{"compound": "CIPS (copper indium thiophosphate)", "space_group": "#9", "system": "(001) facet", "method": "r2SCAN+rVV10", "surface energy σ [J m⁻²]": 0.16}
{"compound": "Ti3O", "space_group": "R-3c", "system": "(11-26) surface", "method": "r²SCAN", "surface energy σ [J m⁻²]": 2.27}